crystal; symmetry; theory; result
BaGa₃LaO₇; #35; DFT-r2SCAN; "modulus of the lanthanum nuclear quadrupole coupling e²Qq/h 109 MHz; highest nuclear quadrupole resonance frequency of lanthanum 23.0 MHz"
Sr2CrSnO6; C2/m; r²SCAN+U; saturation magnetic polarisation Js 0.19 T
FeTaZn; #166; DFT-r2SCAN; g(EF) 0.48 per eV per atom
Ga₄LaMn; #51; DFT-r2SCAN; worst-axis resistivity scaling figure of merit ρ0 × λ 43.0 ×10⁻¹⁶ Ω m²